{"formula": "gas-phase oxidative-addition TS for Co(CO)₂(NO) + CH₄ → CoH(CH₃)(CO)₂(NO)", "case": "singlet reaction channel", "xc": "ωB97X-D3(BJ)", "remark": "spin-contaminated", "imaginary frequency ν‡ (absolute value) [cm⁻¹]": 99, "total Hirshfeld charge of the reactant 1 fragment [e]": 0.12, "magnitude of the net spin population on the first reactant's atoms": 0.01}
{"formula": "the gas-phase reaction Ru(EtCp)(dmpd) → Ru(EtCp) + dmpd", "case": "dmpd: 2,4-dimethylpentadienyl", "xc": "ωB97M-V//PBE0-D3(BJ)", "remark": "not checked against measurements; unsure, as CCSD(T) disagrees", "ΔrH(298 K) [kJ mol⁻¹]": 505.7}
{"formula": "Mo((CH3)3CN)2(N(CH3)2)2 adsorbed on Mo/N-terminated β-Mo2N(001)", "xc": "rev-vdW-DF2", "shortest molybdenum-molybdenum bond from adsorbate to surface [angstrom]": 2.77, "shortest adsorbate-to-substrate N–Mo bond distance [angstrom]": 2.03, "longest carbon-carbon bond length in the adsorbate [angstrom]": 1.55, "longest molybdenum-nitrogen bond length in the adsorbate [angstrom]": 2.23, "longest carbon-nitrogen bond length in the adsorbate [angstrom]": 1.49}
{"formula": "surface reaction RuCl₂(CO)₃(ads) + SiCl₃(ads) → RuCl(CO)₃(ads) + SiCl₄(ads) on the Ru/Si-terminated (110) surface of CsCl-type RuSi", "xc": "harmonic transition-state theory on r2SCAN+rVV10//rev-vdW-DF2", "remark": "the same calculation in rev-vdW-DF2 missed its lab check on barriers; only an estimate, as no saddle converged; further bonds break past the saddle", "200 °C forward rate constant per site at unit coverages, log10(k/s⁻¹)": 4.3, "300 °C forward rate constant per site at unit coverages, log10(k/s⁻¹)": 6.0, "400 °C forward rate constant per site at unit coverages, log10(k/s⁻¹)": 7.2, "log10 of the backward rate constant in site⁻¹ s⁻¹ at 300 °C and unit coverages": 13.1}
{"formula": "indium phosphide (InP)", "case": "Fᵢ, defect charge of -1", "xc": "HSE06", "isotropic on-site force constant of F [eV/Å²]": 4.0}
{"formula": "monolayer of BN atop a polar In₂Te₃ monolayer isostructural with α-In₂Se₃", "case": "√3×√3 on 1×1 cells, rotated by 30°, the polar layer strained to fit, the polar layer's dipole away from BN, which lies on its sixfold side", "xc": "HSE06 on r2SCAN+rVV10 geometries", "remark": "not checked against measurements", "valence band offset (BN VBM minus polar-layer VBM) [eV]": -0.843, "vacuum-aligned VBM of BN (vacuum taken below the polar layer) [eV]": -5.790, "E_CBM(BN) − E_CBM(polar layer) [eV]": 3.974, "EC of BN relative to E_vac on the polar-layer side of the stack [eV]": 0.331}
{"formula": "interstitial oxygen impurity at the Σ17 asymmetric grain boundary (1 5̄ 5)/(7̄ 1̄ 1) in body-centred cubic molybdenum, misorientation angle 61.9°", "case": "rank 19 among 60 sites, lowest MLIP energy first, solute density 0.71 nm⁻²", "xc": "r2SCAN + Landauer transport", "remark": "this method missed its lab check on pure metals' clean boundaries", "RA_doped − RA_clean [fΩ m²]": -0.027, "Sharvin-corrected specific resistance [fΩ m²]": 0.925, "electron reflection coefficient R (mean), (1 5̄ 5) side incidence [%]": 51.3, "electron reflection coefficient R (mean), (7̄ 1̄ 1) side incidence [%]": 54.0, "area-normalized Landauer conductance [×10¹⁵ S/m²]": 0.5691}
{"formula": "surface reaction CH₃CH(CH₃)CH₃_ads → CH₃CH(CH₂)CH₃_ads + H_ads on CoAl(110), Al/Co termination", "xc": "harmonic transition-state theory on RPBE//rev-vdW-DF2", "log10 of the backward rate constant in site⁻¹ s⁻¹ at 300 °C and unit coverages": 6.4, "log10 of the fraction of gas-phase collisions with the surface that lead to reaction at 300 °C": -12.1}
{"formula": "antiperovskite Sc₃SnC", "case": "at the r2SCAN equilibrium geometry", "xc": "HSE06", "areal ballistic conductance for transport normal to the (001) plane [×10¹⁵ S/m²]": 0.411, "areal ballistic conductance for transport normal to the (110) plane [×10¹⁵ S/m²]": 0.360, "areal ballistic conductance for transport normal to the (111) plane [×10¹⁵ S/m²]": 0.364}
{"formula": "gas-phase reaction AlH3(PH3) → AlH3 + PH3", "xc": "PBE0-D3(BJ)", "r(Al-P), leaving ligand, reactant geometry [angstrom]": 2.515, "Σ(Wiberg-Mayer bond orders) to the leaving ligand": 0.58, "inverse compliance constant of the breaking bond [N/m]": 62, "q_Bader(LG), reactant (LG = leaving group) [e]": 0.01, "De (frozen fragment geometries) [kJ mol⁻¹]": 89}
{"formula": "gas-phase dissociative ionization e⁻ + EtNH2 → NH2CH2CH2 + H⁺ + 2 e⁻", "case": "parent molecule: ethylamine", "xc": "r2SCAN-D4//ωB97X-D3(BJ)", "thermochemical reaction threshold ΔE(0 K) [eV]": 17.69}
{"formula": "amorphous Al₂O₃ with an unpassivated surface", "case": "simulation cell with a 1.11 nm² cross-section parallel to the surface", "xc": "HSE06//r2SCAN+rVV10", "remark": "one patch of a glass that a learned potential made", "highest occupied energy level in the top half of the slab with respect to vacuum [eV]": -8.04, "CBM of the slab's upper half vs. vacuum [eV]": -2.64}
{"formula": "InGaZnO₄ with an amorphous structure", "case": "Ga atom (bonded to 5 O; 3.95 Å from the defect) at an O vacancy (charge +2; the missing O was bonded to 3 In and 1 Zn; nearest metals In at 2.2 Å, In at 2.4 Å, Zn at 2.5 Å, In at 2.5 Å and Zn at 3.1 Å)", "xc": "HSE06 on r2SCAN geometries", "remark": "such values missed their lab check; a learned potential made the glass", "⁷¹Ga NMR quadrupolar coupling parameter C_Q [MHz]": -16.3}
{"formula": "gaseous SnF(NH2)2⁻", "case": "singlet, anion of: diamidofluorotin", "xc": "ωB97X-D3(BJ)", "Hirshfeld partial charge on tin [e]": 0.11, "Hirshfeld partial charge on fluorine [e]": -0.44, "Hirshfeld charge per amido ligand [e]": -0.34}
{"formula": "m-hafnium oxide", "case": "Oᵢ–Zr_Hf, q = +2, point group C1", "xc": "r²SCAN", "mean O–O distance (defect O to 2 neighbours) [angstrom]": 1.482, "total spin magnetic moment [Bohr magnetons]": 0}
{"formula": "bare W(110) surface", "case": "reaction W(CO)6 → W(CO)5* + CO*, in-plane cell area 1.13 nm², pressure of the gas 10 Pa", "xc": "transition-state theory on rev-vdW-DF2//r2SCAN+rVV10", "remark": "this method missed its lab check on sticking probabilities; a lower path may exist; other bonds change too; the adsorbed molecule has a nearly broken bond", "log10(net TOF / s⁻¹) at 150 °C, without competing reactions": 4.1, "log10(net TOF / s⁻¹) at 250 °C, without competing reactions": 4.1, "log10(net TOF / s⁻¹) at 350 °C, without competing reactions": 3.9, "log10(net TOF / s⁻¹) at 450 °C, without competing reactions": 3.7}